Simulation summary

formula, space group, system, functional, remark, formation energy E_f [eV]
ordered In₀.₂₅Ga₀.₅Al₀.₂₅P, P3m1, "point defect P_Al×, 32-site supercell, all Δμ = 0 relative to the elemental phases", r2SCAN, -, 3.24
Pt3S2Se2Te2, P3m1, "neutral Te-on-Pt antisite (next to 3 S and 3 Se), 36-atom cell, from the pure elements", rVV10, -, 1.32
Nb₄MoCN₄, P3m1, "point defect V_Mo×, 40-site supercell, all Δμ = 0 relative to the elemental phases", PET-OMat-S (machine-learned potential), -, 4.62
Co₃Si, Fm3̄m, "point defect V_Si×, supercell of 32 atoms, under cobalt-rich conditions", PBEsol, -, 1.75
Fe2RhPd, P4/mmm, "neutral Rh-on-Fe antisite, 32-atom cell, from the pure elements", HSE06, doubtful: it includes the strain energy of another functional's geometry, 0.19
Sc4AuSeS2, P2/m, "neutral Se vacancy, 32-atom cell, from the pure elements", r2SCAN+SOC, -, 4.06
Cd₃HgZn₂Te₆, Pm, "point defect V_Te× (next to 2 Cd, 1 Hg and 1 Zn), 24-site supercell, all Δμ = 0 relative to the elemental phases", SevenNet-l3i5 (machine-learned potential), -, 1.75
Lu6RuO12, R-3, "neutral F interstitial, 38-atom cell, from the pure elements", AM05, doubtful: it includes the strain energy of another functional's geometry, -1.18
Ti₄Mo₃Al₉, P4/mmm, "point defect V_Mo× (site 2 of 2), 32-site supercell, all Δμ = 0 relative to the elemental phases", rSCAN, doubtful: it includes the strain energy of another functional's geometry, 1.38
Si4C, Imm2, "neutral Si vacancy (site 3 of 5), 30-atom cell, C-rich", r2SCAN+rVV10, -, 1.59
CaCuAs, I4₁md, "point defect Cu_As×, 30-site supercell, all Δμ = 0 relative to the elemental phases", r2SCAN, -, 2.89
CaPS₃, -, "point defect V_P× in a sheet, 40-site supercell, all Δμ = 0 relative to the elemental phases", PBEsol, -, 3.82
Pt₃Ni₃Ge₄, Amm2, "point defect V_Ni× (9-fold site), 30-site supercell, all Δμ = 0 relative to the elemental phases", r2SCAN, -, 0.86
CsCuZnSe₂, Cmme, "point defect Se_Cu×, 30-site supercell, all Δμ = 0 relative to the elemental phases", r2SCAN, -, 0.40
Heusler HfCo₂Ga, -, "point defect Co_Hf×, 32-site supercell, all Δμ = 0 relative to the elemental phases", PET-OMat-S (machine-learned potential), -, 2.03
ordered In₀.₈Al₀.₂As, Cm, "point defect Al_In× (site 1 of 2), 30-site supercell, all Δμ = 0 relative to the elemental phases", PBEsol, -, -0.43